SrI2 (space group No. 166), atomically thin sheet, 1 ML
functional: r2SCAN+D3(BJ)
ionization energy: 7.2 eV

ZrS2, atomically thin sheet
functional: LDA
ionization energy: 6.5 eV

TlCuBiCl6 (space group C2), (100) surface, 3.5 Å film
functional: r2SCAN+rVV10
ionization energy: 6.8 eV

Pt3TeS4Se, neutral S vacancy (site 2 of 2) in a sheet, 36-atom cell
functional: PBEsol
remark: doubtful
ionization energy: 5.2 eV

SrWO4, (010) slab, ~12 Å thick, indexed on the ordered crystal's axes, outermost O replaced by S
functional: TASK
ionization energy: 6.7 eV

Co2Ge3O8 (space group No. 12), (110) surface plane, t_film = 14.7 Å
functional: r2SCAN
ionization energy: 6.1 eV

Fr4RbBr5 (space group No. 71), (100) surface plane, t_film = 5.1 Å
functional: r2SCAN
ionization energy: 5.6 eV

LuAlO3 (space group Pnma), (001) surface, 5.1 Å film
functional: HSE06
ionization energy: 6.8 eV